rev-vdW-DF2//r2SCAN+rVV10 run on α-cristobalite SiO2(101) at a hydroxyl coverage of 4.9 nm⁻² (one OH per silanol Si), reaction O-Ge(OEt)3* + Te(SiMe3)2 → O-Ge(OEt)2(Te(SiMe3))* + SiMe3(OEt) (ligand swap with a co-reactant; following O-H* + Ge(OEt)4 → O-Ge(OEt)3* + EtOH; the grafted Ge is bonded to one O of the surface), 1.63 nm² surface cell (remark: not checked against measurements) finished: activation barrier (from the adsorbed state) = 1.19 eV, transition-state energy (relative to the separated reactants) = 0.56 eV, reverse barrier (from the adsorbed products) = 1.94 eV, overall barrier (largest rise from any state to a later one, desorption included) = 1.19 eV
RPBE//r2SCAN+rVV10 run on clean (001) surface of silicon with 2×1 periodicity, reaction Si(SiH3)4(g) → Si(SiH3)3* + SiH3* (dissociative adsorption; the two halves go to facing atoms of two dimer rows) at whichever two nearby dimer atoms give the lowest path (bare Si and bare Si), surface cell area 2.36 nm² (remark: r2SCAN+rVV10 missed its lab check on barriers; a barrierless path may exist; a lower path may exist; a spin crossing wasn't calculated; other bonds change too; the saddle covers only part of the step; the saddle may be that of another motion) finished: activation barrier (from the adsorbed state) = 0.23 eV, transition-state energy (relative to the separated reactants) = 0.39 eV, reverse barrier = 3.02 eV, overall barrier (largest rise from any state to a later one) = 0.39 eV